DFT results

r²SCAN predicts that monoclinic Nb2Cu4TlKS8 [Pm] ((100) biaxial strain, ε = -2%) has a maximum distance from Nb to its first-shell neighbors of 2.332 Å and a perpendicular strain ε⊥ along the (100) normal of 0.764 %.